First-principles data

According to r2SCAN+rVV10, HfI4 adsorbed on amorphous SiO2 with 4.1 OH per nm² (coverage 0.69 per nm², intact) (remark: one small patch, and a learned potential made the glass; the surface is metastable, as it has a lower form) has a surface preparation energy (distortion to the adsorption geometry) of 0.71 eV, a distortion energy of the adsorbate, E_dist,ads of 1.12 eV, a ΔE_int of the deformed adsorbate and slab of -3.19 eV, a nonlocal vdW term of the adsorption energy of -0.54 eV, a zero-point vibrational energy difference upon adsorption of 0.01 eV and a highest normal-mode wavenumber of the adsorbate in the harmonic approximation of 198 cm^-1.

At the r2SCAN+rVV10 level, O2 over fluorinated m-HfO2(001) (7.6 F_br per nm²) (undissociated, 0.95 molecules/nm²) (remark: one of several forms of this termination; the surface is metastable, as it has a lower form) shows a surface preparation energy (distortion to the adsorption geometry) of 0.02 eV, a distortion energy of the adsorbate, E_dist,ads of 0.00 eV, a ΔE_int of the deformed adsorbate and slab of -0.31 eV, a nonlocal vdW term of the adsorption energy of -0.14 eV, a zero-point vibrational energy difference upon adsorption of 0.03 eV and a highest normal-mode wavenumber of the adsorbate in the harmonic approximation of 1617 cm^-1.

According to r2SCAN+rVV10, Hf(OEt)4 adsorbed on amorphous Al2O3 with 7.2 OH per nm² (undissociated, 0.45 molecules/nm²) (remark: one small patch, and a learned potential made the glass; the surface is metastable, as it has a lower form; a bond of the surface opens) has a surface preparation energy (distortion to the adsorption geometry) of 1.30 eV, a distortion energy of the adsorbate, E_dist,ads of 2.14 eV, a ΔE_int of the deformed adsorbate and slab of -6.29 eV and a nonlocal vdW term of the adsorption energy of -0.79 eV.

At the r2SCAN+rVV10 level, HexSH adsorbed on TiN(111), with a full layer of NH in the places of the next N (undissociated, 0.68 molecules/nm²) (remark: an idealized termination) shows a surface preparation energy (distortion to the adsorption geometry) of 0.04 eV, a distortion energy of the adsorbate, E_dist,ads of 0.01 eV, a ΔE_int of the deformed adsorbate and slab of -0.77 eV and a nonlocal vdW term of the adsorption energy of -0.50 eV.